Computed values

Y₅Ge₄ [Cmce, No. 64], structure optimized with r2SCAN, axes chosen so that a > c > b
functional: r²SCAN + SOC
resistivity–mean free path product for transport along a, constant-λ approximation: 327 ×10⁻¹⁶ Ω m²
ρλ along the b axis at constant λ: 25.7 ×10⁻¹⁶ Ω m²
resistivity–mean free path product for transport along c, constant-λ approximation: 24.1 ×10⁻¹⁶ Ω m²
ρλ (constant λ, from direction-averaged σ): 35.9 ×10⁻¹⁶ Ω m²

HfIr₃B₄ [P6₃/m, No. 176], at the r2SCAN equilibrium geometry
functional: r2SCAN
resistivity–mean free path product for transport along a, constant-λ approximation: 30.0 ×10⁻¹⁶ Ω m²
resistivity–mean free path product for transport along c, constant-λ approximation: 12.0 ×10⁻¹⁶ Ω m²
ρλ (constant λ, from direction-averaged σ): 20.0 ×10⁻¹⁶ Ω m²

Ti₃Pt₅ [Ibam, No. 72], r2SCAN cell and atomic positions, with b > c > a
functional: LAK
resistivity–mean free path product for transport along a, constant-λ approximation: 16.9 ×10⁻¹⁶ Ω m²
ρλ along the b axis at constant λ: 26.9 ×10⁻¹⁶ Ω m²
resistivity–mean free path product for transport along c, constant-λ approximation: 20.9 ×10⁻¹⁶ Ω m²
ρλ (constant λ, from direction-averaged σ): 20.8 ×10⁻¹⁶ Ω m²

Zr₂Be₁₇ [R3̄m, No. 166], at the r2SCAN equilibrium geometry
functional: PBEsol
resistivity–mean free path product for transport along a, constant-λ approximation: 18.7 ×10⁻¹⁶ Ω m²
resistivity–mean free path product for transport along c, constant-λ approximation: 17.5 ×10⁻¹⁶ Ω m²
ρλ (constant λ, from direction-averaged σ): 18.3 ×10⁻¹⁶ Ω m²

YNi₂Si₂ [I4/mmm, No. 139], at the r2SCAN equilibrium geometry
functional: LAK
resistivity–mean free path product for transport along a, constant-λ approximation: 11.7 ×10⁻¹⁶ Ω m²
resistivity–mean free path product for transport along c, constant-λ approximation: 8.61 ×10⁻¹⁶ Ω m²
ρλ (constant λ, from direction-averaged σ): 10.4 ×10⁻¹⁶ Ω m²

CaMg₂ [P6₃/mmc, No. 194], at the r2SCAN equilibrium geometry
functional: PBEsol
resistivity–mean free path product for transport along a, constant-λ approximation: 16.1 ×10⁻¹⁶ Ω m²
resistivity–mean free path product for transport along c, constant-λ approximation: 13.8 ×10⁻¹⁶ Ω m²
ρλ (constant λ, from direction-averaged σ): 15.3 ×10⁻¹⁶ Ω m²

Sc₉Ni₅Ge₈ [Immm, No. 71], structure optimized with r2SCAN, axes chosen so that c > b > a
functional: r²SCAN + SOC
resistivity–mean free path product for transport along a, constant-λ approximation: 14.2 ×10⁻¹⁶ Ω m²
ρλ along the b axis at constant λ: 36.7 ×10⁻¹⁶ Ω m²
resistivity–mean free path product for transport along c, constant-λ approximation: 60.1 ×10⁻¹⁶ Ω m²
ρλ (constant λ, from direction-averaged σ): 26.2 ×10⁻¹⁶ Ω m²

rock-salt ZrAs, at the r2SCAN equilibrium geometry
functional: r2SCAN
remark: the lattice has imaginary phonons at 295 K in one or more functionals
ρλ at constant λ: 10.3 ×10⁻¹⁶ Ω m²

NbSe₃ [P2₁/m, No. 11], r2SCAN-optimized geometry with lattice parameters b < a < c
functional: r2SCAN
remark: without dispersion, so weakly bound layers or chains may lie too far apart
ρλ (constant λ, from direction-averaged σ): 69.1 ×10⁻¹⁶ Ω m²

NaCl-type SnAs
functional: HSE06
remark: not checked against measurements
ρλ at constant λ: 9.60 ×10⁻¹⁶ Ω m²

SrPdIn₄ [Cmcm, No. 63], r2SCAN cell and atomic positions, with b > c > a
functional: LAK
resistivity–mean free path product for transport along a, constant-λ approximation: 12.7 ×10⁻¹⁶ Ω m²
ρλ along the b axis at constant λ: 23.5 ×10⁻¹⁶ Ω m²
resistivity–mean free path product for transport along c, constant-λ approximation: 18.2 ×10⁻¹⁶ Ω m²
ρλ (constant λ, from direction-averaged σ): 17.0 ×10⁻¹⁶ Ω m²

BaRhIn₂ [Cmcm, No. 63], r2SCAN cell and atomic positions, with b > c > a
functional: LAK
resistivity–mean free path product for transport along a, constant-λ approximation: 15.9 ×10⁻¹⁶ Ω m²
ρλ along the b axis at constant λ: 33.5 ×10⁻¹⁶ Ω m²
resistivity–mean free path product for transport along c, constant-λ approximation: 18.7 ×10⁻¹⁶ Ω m²
ρλ (constant λ, from direction-averaged σ): 20.5 ×10⁻¹⁶ Ω m²